First-principles data

Task: estimate the DD-r2SCAN result for a fluorine dopant on a carbon site (F_C) in 4H-carborundum (space group P6_3mc) (on the hexagonal site of C, net spin 1 μB at charge 0 and 0 μB at charge -1, in a metastable form at charge 0) (remark: such values missed their lab check).
Answer: luminescence band width at 0 K for capture of a hole by the defect with charge -1 0.49 eV

Q: What does HSE06 hybrid DFT give for a tellurium dopant on an oxygen site (Te_O) in β-gallia (space group C2/m) (on the O site with 3 Ga neighbours at a mean 1.91 Å, net spin 1 μB at charge +1 and 0 μB at charge 0) (remark: one charge is never the lowest (negative U); the host also self-traps holes; such values missed their lab check)?
A: The luminescence band width at 0 K for capture of a hole by the defect with charge 0 is 0.44 eV.

Task: estimate the HISS result for Ti on Si's site in β-Si3N4 (space group P63/m) (net spin 0 μB at charge 0 and 1 μB at charge -1) (remark: such values missed their lab check).
Answer: free-to-bound emission linewidth at 0 K (electron capture in charge state 0) 0.65 eV and luminescence band width at 0 K for capture of a hole by the defect with charge -1 0.64 eV

Q: What does HISS give for carbon in an interstitial position (C_i) in wurtzite aluminium nitride (net spin 0 μB at charge +4 and 1 μB at charge +3) (remark: one charge is never the lowest (negative U); the same atoms are lower as another defect; an unsure charge correction; such values missed their lab check)?
A: The free-to-bound emission linewidth at 0 K (electron capture in charge state +4) is 0.65 eV.

Q: What does HISS give for an iridium dopant on a silicon site (Ir_Si) in α-quartz silicon(IV) oxide (net spin 2 μB at charge -3 and 1 μB at charge -4) (remark: the spin is unsure; an unsure charge correction; such values missed their lab check)?
A: The luminescence band width at 0 K for capture of a hole by the defect with charge -4 is 0.59 eV.

Q: What does r2SCAN meta-GGA give for a potassium dopant on a gallium site (K_Ga) in wurtzite gallium mononitride (net spin 2 μB at charge 0 and 1 μB at charge -1) (remark: the spin is unsure; such values missed their lab check)?
A: The free-to-bound emission linewidth at 0 K (electron capture in charge state 0) is 0.30 eV and the luminescence band width at 0 K for capture of a hole by the defect with charge -1 is 0.29 eV.

Task: estimate the DD-r2SCAN result for a platinum dopant on a hafnium site (Pt_Hf) in HfZrO4 (hafnium zirconate) (space group Pc) (net spin 1 μB at charge +1 and 0 μB at charge 0) (remark: such values missed their lab check).
Answer: free-to-bound emission linewidth at 0 K (electron capture in charge state +1) 0.50 eV

Task: estimate the HISS result for an osmium dopant on a hafnium site (Os_Hf) in monoclinic hafnium dioxide (space group P2_1/c) (net spin 0 μB at charge -2 and 1 μB at charge -3) (remark: a lower electronic state was found; one charge is never the lowest (negative U); one vibration describes it poorly; the host also self-traps holes; such values missed their lab check).
Answer: luminescence band width at 0 K for capture of a hole by the defect with charge -3 0.39 eV

Task: estimate the HISS result for Pd on Si's site in diamond cubic Si (space group Fd-3m) (net spin 1 μB at charge +1 and 0 μB at charge 0) (remark: the spin is unsure; a lower electronic state was found; such values missed their lab check).
Answer: luminescence band width at 0 K for capture of a hole by the defect with charge 0 0.13 eV

Q: What does DD-r2SCAN give for a selenium dopant on an oxygen site (Se_O) in InGaZnO4 (indium gallium zinc oxide) (space group P2/m) (with its cations ordered, on the O site with 1 Ga + 3 In neighbours at a mean 2.15 Å, net spin 1 μB at charge +1 and 0 μB at charge 0, in a metastable form at charge +1) (remark: one charge is never the lowest (negative U); such values missed their lab check)?
A: The free-to-bound emission linewidth at 0 K (electron capture in charge state +1) is 0.48 eV and the luminescence band width at 0 K for capture of a hole by the defect with charge 0 is 0.37 eV.

Q: What does HSE06 hybrid DFT give for Ir on In's site in zinc-blende InP (space group F-43m) (net spin 1 μB at charge +1 and 2 μB at charge 0) (remark: the spin is unsure; such values missed their lab check)?
A: The free-to-bound emission linewidth at 0 K (electron capture in charge state +1) is 0.13 eV and the luminescence band width at 0 K for capture of a hole by the defect with charge 0 is 0.13 eV.

Task: estimate the HISS result for a substitutional gold atom (Au_Ge) in α-germanium (net spin 0 μB at charge +1 and 1 μB at charge 0) (remark: the spin is unsure; such values missed their lab check).
Answer: free-to-bound emission linewidth at 0 K (electron capture in charge state +1) 0.07 eV

Task: estimate the HSE06 hybrid DFT result for an antimony dopant on an aluminum site (Sb_Al) in α-aluminium oxide (space group R-3c) (net spin 1 μB at charge -3 and 0 μB at charge -4, in a metastable form at charge -4) (remark: one charge is never the lowest (negative U); an unsure charge correction; such values missed their lab check).
Answer: luminescence band width at 0 K for capture of a hole by the defect with charge -4 0.68 eV

Q: What does HISS give for hydrogen in an interstitial position (H_i) in A-type lanthanum(III) oxide (net spin 0 μB at charge +1 and 1 μB at charge 0) (remark: one charge is never the lowest (negative U); the host also self-traps holes; such values missed their lab check)?
A: The luminescence band width at 0 K for capture of a hole by the defect with charge 0 is 0.49 eV.

Task: estimate the r2SCAN meta-GGA result for the arsenic vacancy (V_As) in zinc-blende gallium monoarsenide (net spin 0 μB at charge +3 and 1 μB at charge +2) (remark: one charge is never the lowest (negative U); one charge would lose its carrier to a band; such values missed their lab check).
Answer: free-to-bound emission linewidth at 0 K (electron capture in charge state +3) 0.13 eV

Q: What does HISS give for the silicon vacancy (V_Si) in HfSiO4 (hafnium(IV) silicate) (space group I4_1/amd) (net spin 1 μB at charge -3 and 0 μB at charge -4, in a metastable form at charge -4) (remark: one charge is never the lowest (negative U); such values missed their lab check)?
A: The free-to-bound emission linewidth at 0 K (electron capture in charge state -3) is 0.59 eV and the luminescence band width at 0 K for capture of a hole by the defect with charge -4 is 0.57 eV.

Q: What does DD-r2SCAN give for interstitial O in bixbyite In2O3 (space group Ia-3) (net spin 1 μB at charge -1 and 0 μB at charge -2) (remark: one charge is never the lowest (negative U); the host also self-traps holes; such values missed their lab check)?
A: The luminescence band width at 0 K for capture of a hole by the defect with charge -2 is 0.43 eV.

Task: estimate the HSE06 hybrid DFT result for a sulfur dopant on an oxygen site (S_O) in rock-salt magnesium monoxide (net spin 1 μB at charge +1 and 0 μB at charge 0) (remark: such values missed their lab check).
Answer: free-to-bound emission linewidth at 0 K (electron capture in charge state +1) 0.64 eV

Q: What does r2SCAN meta-GGA give for a rhodium dopant on a zirconium site (Rh_Zr) in monoclinic zirconium oxide (net spin 0 μB at charge -1 and 1 μB at charge -2) (remark: one charge is never the lowest (negative U); the host also self-traps holes; such values missed their lab check)?
A: The luminescence band width at 0 K for capture of a hole by the defect with charge -2 is 0.53 eV.

Q: What does DD-r2SCAN give for the vacancy–fluorine complex (V_Si–F_i) in zinc-blende SiGe (an ordered alloy, net spin 2 μB at charge -1 and 1 μB at charge -2) (remark: the same atoms are lower as another defect; the spin is unsure; such values missed their lab check)?
A: The luminescence band width at 0 K for capture of a hole by the defect with charge -2 is 0.11 eV.